DFT results

According to DFT-r2SCAN, LaY3Sc4O12 (Pm, #6) has a frequency of the strongest IR mode of 379 cm^-1, a maximum IR mode intensity of 2525 km/mol, a sum of infrared (IR) band intensities of 21473 km/mol and a maximum polar LO phonon wavenumber of 695 cm^-1. At the DFT-r2SCAN level, CaBi2PtO6 (R3, #146) shows a frequency of the strongest IR mode of 499 cm^-1, a maximum IR mode intensity of 1346 km/mol, a sum of infrared (IR) band intensities of 8112 km/mol and a maximum polar LO phonon wavenumber of 666 cm^-1. According to r2SCAN+rVV10 and HSE06, CrPSeS3 (C2/m) has a frequency of the strongest IR mode of 465 cm^-1, a maximum IR mode intensity of 691 km/mol, a sum of infrared (IR) band intensities of 1839 km/mol and a maximum polar LO phonon wavenumber of 604 cm^-1. At the r2SCAN+rVV10 and r2SCAN level, tetragonal BiOCl (P4/nmm) shows a frequency of the strongest IR mode of 291 cm^-1, a maximum IR mode intensity of 1102 km/mol, a sum of infrared (IR) band intensities of 2249 km/mol and a maximum polar LO phonon wavenumber of 542 cm^-1. At the DFT-r2SCAN level, CsNb(PO4)2 (C2/m, #12) shows a frequency of the strongest IR mode of 873 cm^-1, a maximum IR mode intensity of 4424 km/mol, a sum of infrared (IR) band intensities of 15581 km/mol and a maximum polar LO phonon wavenumber of 1282 cm^-1. According to r2SCAN+rVV10 and r2SCAN, CaHPO3·H2O (P21/c) has a frequency of the strongest IR mode of 3442 cm^-1, a maximum IR mode intensity of 1501 km/mol, a sum of infrared (IR) band intensities of 6660 km/mol and a maximum polar LO phonon wavenumber of 3494 cm^-1. At the r2SCAN+U and HSE06 level, Sr3CuMnO6 (C2/c, #15) shows a frequency of the strongest IR mode of 417 cm^-1, a maximum IR mode intensity of 1355 km/mol, a sum of infrared (IR) band intensities of 7552 km/mol and a maximum polar LO phonon wavenumber of 638 cm^-1. According to r2SCAN and PBEsol+U, MgV2Se4 (C2/m, #12) has a frequency of the strongest IR mode of 257 cm^-1, a maximum IR mode intensity of 546 km/mol, a sum of infrared (IR) band intensities of 1224 km/mol and a maximum polar LO phonon wavenumber of 321 cm^-1.